Ca2ZnO3 [Immm] by rigid-ion Morse (force field) -> shear modulus (Hill average) 65.39 GPa, Young's modulus (Hill average) 167.7 GPa, Poisson's ratio (Hill average) 0.282, longitudinal speed of sound in a polycrystal 6.999 km/s, transverse speed of sound in a polycrystal 3.856 km/s, elastic Debye temperature 556.1 K
InPb2 [I4/mmm] by MACE-MPA-0 (machine-learned potential) -> shear modulus (Hill average) 7.90 GPa, Young's modulus (Hill average) 22.09 GPa, elastic constant C11 50.76 GPa, elastic constant C12 26.39 GPa, elastic constant C13 32.33 GPa, elastic constant C33 41.56 GPa
C7H8N4Te [P21, monoclinic] by r2SCAN+D3(BJ) -> shear modulus (Hill average) 3.34 GPa, Young's modulus (Hill average) 8.53 GPa, Poisson's ratio (Hill average) 0.279
Fe3CoNi2 [C2/m, monoclinic], on the lattice of Fe3CoPd2 by SevenNet-0 (machine-learned potential) (remark: doubtful: it relaxed to a cell whose proportions differ from the given one's by over 8%) -> shear modulus (Hill average) 28.07 GPa, Young's modulus (Hill average) 77.90 GPa, Poisson's ratio (Hill average) 0.387, longitudinal speed of sound in a polycrystal 4.505 km/s, transverse speed of sound in a polycrystal 1.932 km/s, elastic Debye temperature 278.9 K
Zn3N2 [Fmmm] by PET-MAD-S 1.6 (machine-learned potential) -> shear modulus (Hill average) 45.81 GPa, Young's modulus (Hill average) 124.2 GPa, Poisson's ratio (Hill average) 0.355
Cd2ZnS3 [P3m1, trigonal] by MACE-MPA-0 (machine-learned potential) -> shear modulus (Hill average) 17.41 GPa, Young's modulus (Hill average) 47.18 GPa, elastic constant C11 82.36 GPa, elastic constant C12 39.11 GPa, elastic constant C13 36.35 GPa, elastic constant C33 101.4 GPa
BaHfBi2O8 [C2/m] by MACE-MPA-0 (machine-learned potential) -> shear modulus (Hill average) 27.76 GPa, Young's modulus (Hill average) 70.29 GPa, Poisson's ratio (Hill average) 0.266, longitudinal speed of sound in a polycrystal 3.481 km/s, transverse speed of sound in a polycrystal 1.966 km/s, elastic Debye temperature 255.2 K
low-pressure magnesium boronitride by DFT (r2SCAN) -> shear modulus (Hill average) 42.51 GPa, Young's modulus (Hill average) 113.1 GPa, elastic constant C11 171.1 GPa, elastic constant C12 90.27 GPa, elastic constant C13 58.45 GPa